Computed values

Ga2AlInTeSe3 in Cm, ε_biax = -0.8% in the (100) plane; HSE06+D3(BJ); theoretical minimum direct band gap: 1.606 eV; strain energy per atom: 1.101 meV atom⁻¹; average of the two in-plane principal stresses (tension taken as positive): -0.851 GPa